VCr7 [I4/mmm]
functional: r2SCAN-L
enthalpy of formation: 0.03 eV per atom

Mg₂Zn₃SSe₄ [R3m, no. 160]
functional: PBE0
V/N: 23.7 A^3/atom

Cd₃Be₄S₆Se [R3m, no. 160]
functional: PBEsol
frequency of the lowest Γ-point optical mode (negative values denote imaginary frequencies): 31.69 cm^-1
average electronic part of the relative permittivity: 6.010
static refractive index n(0) averaged over directions: 2.451
birefringence Δn (n_e − n_o): 0.120

KVCl6 [F-43m]
functional: EV93
birefringence Δn (n_e − n_o): 0.000

Sr₄CdHgAs₄ [Cm, no. 8], +1% isotropic strain within the (001) plane
functional: HSE06
frequency of the lowest Γ-point optical mode (negative values denote imaginary frequencies): 46.70 cm^-1

BaZn₂SiSn [I4mm, no. 107]
functional: optPBE-vdW
enthalpy of formation: -0.35 eV per atom

AlB2-type HfB₂ [P6/mmm, no. 191], ε_[112̄0] = -3%, uniaxial
functional: r²SCAN
mean density of states in a window of roughly ±0.2 eV centred on E_F: 0.088 states/eV per atom
energy difference ΔE with respect to the unstrained lattice: 17.34 meV atom⁻¹
σ (uniaxial, tension positive): -19.21 GPa

barium monoferrite (BaFe₂S₄)
functional: GW (G0W0 from r2SCAN)
calculated band gap E_g: 2.60 eV